1. InSiO3 (C2/c): r2SCANh calculated Eg 3.6 eV
2. Li4Cd2Sn2SeS7 (P1): HSE calculated smallest direct gap 2.81 eV, calculated Eg^SOC 2.78 eV
3. LuI₂ (P-3m1): r2SCAN+D4 E_exf per unit area 11.9 meV/Å^2
4. Rb₂HfTe₃ (P2₁/c), temperature: 300: r2SCAN+rVV10 max. principal κL (300 K, BTE, r2SCAN) 0.58 W m-1 K-1, lattice contribution to the thermal conductivity at room temperature (directional average, single isotope per element, r2SCAN + BTE) 0.38 W m-1 K-1, τ_4ph⁻¹/τ_tot⁻¹ for heat-carrying modes (r2SCAN-BTE, T = 300 K) 14.1 %, κ-weighted median phonon MFP (r2SCAN, BTE, 300 K) 4.7 nm, a-axis lattice thermal conductivity at room temperature (r2SCAN, phonon BTE) 0.36 W m-1 K-1, b-axis lattice thermal conductivity at room temperature from the Boltzmann transport equation with r2SCAN 0.30 W m-1 K-1
5. CrB-type nickel monoboride: r²SCAN density 7.31 g/cm^3, signed distance to the hull of all other phases (positive above) 2 meV/atom, crystal binding energy relative to isolated atoms 5.67 eV atom⁻¹, N(EF) 0.26 per eV per atom [experiment: density = 7.13 g/cm³ (CrB type)]
6. MgBe₃Te₄ (I-42m), hydrogen at an interstitial site: r2SCAN+rVV10, against HSE06's band edges defect donor level below the conduction band edge 1.86 eV, acceptor ionization energy ΔEA from the valence band edge 0.88 eV, energy separation between the deepest defect level and the nearest band edge 0.88 eV, defect formation energy of interstitial hydrogen in the +1 charge state for EF at the top of the valence band 1.20 eV
7. Ba₂SrB₃O₃N₃ (Cc), (010)-oriented surface: r²SCAN (remark: a learned potential puts a cut that couldn't be used 0.10 J/m² lower) electron affinity Eea calculated with a semilocal XC functional -0.96 eV, E_vac − E_VBM (semilocal DFT) 2.26 eV
8. NiGeS (Pca2₁): r²SCAN formation enthalpy -0.4 eV atom⁻¹